First-principles data

crystal & case & theory & remark & result \\
\hline
amorphous Al2O3 surface with an OH density of 7.2 nm⁻² & reaction O-H* + BuCCH → O-(BuCCH·H)* (BuCCH = 1-hexyne), lateral cell area: 1.11 nm² & ωB97M-V//r2SCAN+rVV10 & r2SCAN+rVV10 missed its lab check on barriers; includes a surface proton's move; one patch of a glass that a learned potential made; other bonds change too; the slab has a lower form & activation barrier (from the adsorbed state) 1.71 eV \\
wurtzite GaN alloyed with B at 16.7% of the cation sites & (0001) epitaxial film, +1% biaxial strain, alloy modeled by one Ga40B8N48 SQS & DFT (LDA) & not checked against measurements & lattice constant a 3.079 Å; lattice constant c 4.957 Å \\
gas-phase dissociative electron attachment e⁻ + Ir(acac)(C2H4) → Ir(C2H4) + acac⁻ & acac: acetylacetonato & ωB97M-V//ωB97X-D3(BJ) & not checked against measurements & thermochemical threshold energy at 0 K 0.95 eV \\
(2×1) Si(100) with one hydrogen atom chemisorbed on each atom of the surface dimers & etch step (*Si)2(*SiH)SiF + HF(g) → (*Si)(*SiH)SiF2 + *SiH (HF breaking the Si-Si back bond; doped with As; As in place of a subsurface Si, two bonds from the site), periodic slab with a lateral area of 1.18 nm² & rev-vdW-DF2//r2SCAN+rVV10 & r2SCAN+rVV10 missed its lab check on barriers; a lower path may exist; a state is metallic, and so sensitive to the k-mesh; for very heavy doping, and the dopant's effect is uncertain by about 0.1 eV & activation barrier (from the adsorbed state) 1.53 eV; transition-state energy (relative to the separated reactants) 1.18 eV; reverse barrier 1.81 eV \\
gaseous SrCp & name: (cyclopentadienyl)strontium & CCSD(T)//ωB97X-D3(BJ) & not checked against measurements & vertical ionization energy 4.97 eV; adiabatic ionization energy 4.92 eV; vertical electron affinity 0.80 eV; adiabatic electron affinity 0.89 eV; anion vertical detachment energy 0.91 eV \\
CH3CHCH(a) → CH3CHC(a) + H(a) on the Co(0001) facet & - & r2SCAN+rVV10//rev-vdW-DF2 & the same calculation in rev-vdW-DF2 missed its lab check & activation barrier from the adsorbed reactant 0.41 eV \\
gas-phase ion-pair formation e⁻ + HfCp2Cl2 → HfCpCl2⁺ + Cp⁻ + e⁻ & - & ωB97M-V//ωB97X-D3(BJ) & not checked against measurements & thermochemical threshold energy at 0 K 8.95 eV \\
reaction cyclo[C(CH3)(SiH3)CHCHCHCH]* → (MeCp)* + SiH3* on Sc/Si-terminated ScSi(010) (axes c < a < b) & - & rev-vdW-DF2 & the program warned about an electronic state; it probably has a faster way to split & C-Si distance in the transition state (breaking bond) 2.53 Å; magnitude of the transition state's imaginary frequency (rigid slab) 177 cm-1; net Bader charge on the adsorbate in the transition state -1.22 e; zero-point correction to the forward barrier -0.03 eV \\
clean (110) surface of molybdenum & full inhibitor layer of pyrrole (bound by pyrrole → C4H4N* + ½ H2), lateral cell area 1.54 nm², 4.6 molecules per square nanometre & r2SCAN+rVV10 & the full layer is unfavourable at 200 °C and 100 Pa & work function 3.50 eV \\
neutral Ga atom interacting with a neutral W atom in vacuum & lowest-energy electronic state found & scalar-relativistic r2SCAN & - & highest occupied orbital energy (0.8 Å apart) -4.64 eV; highest occupied orbital energy (0.9 Å apart) -4.93 eV; highest occupied orbital energy (1 Å apart) -4.61 eV; highest occupied orbital energy (1.1 Å apart) -4.84 eV; highest occupied orbital energy (1.2 Å apart) -4.86 eV; highest occupied orbital energy (1.3 Å apart) -4.91 eV \\
gaseous Al2(tBu)4(N2H4)(N2H2) & from the crystal with space group C2/c, 2 formula units per primitive cell & rev-vdW-DF2 & - & dipole moment 3.72 D; mean Al-N bond length 1.969 Å; mean Al-C bond length 2.017 Å \\
amorphous In-Ga mixed oxide with a molar In-to-Ga ratio of 1:1 & Ga atom (bonded to 5 O; 2.79 Å from the defect) at interstitial H (charge -1; as a hydroxyl; nearest metals Ga at 2.5 Å, In at 2.6 Å, Ga at 2.8 Å, In at 3.2 Å and In at 3.3 Å) & LAK on r2SCAN geometries & such values missed their lab check; a learned potential made the glass; metals trap two of the electrons, and in HSE06 such forms are almost never as stable as charge +1 & quadrupole coupling C_Q of ⁷¹Ga 17.4 MHz \\